Computed values

With r²SCAN ΔSCF on r²SCAN+rVV10 geometries, we obtain for a surface Ni atom (bonded to 3 Si, and to N of the adsorbate; level with the adsorbate-free surface's top heavy atom) beside reacted NO (split into N (on Ni and Si) and O (on Si)) on clean (010) face of orthorhombic NiSi (Pnma, shortest axis b) (coverage 0.89 per nm²) (remark: its lab check passed, but had no case like this; the thin slab distorts; the surface is metastable, as it has a lower form; other products may be lower) an EB(Ni 2p3/2) − EB(substrate Ni 2p3/2) of -1.13 eV, a Ni 2p3/2 XPS shift due to initial-state effects, measured from the substrate's own peak of -0.97 eV and a screening component of the substrate-referenced nickel 2p3/2 binding-energy shift of -0.16 eV.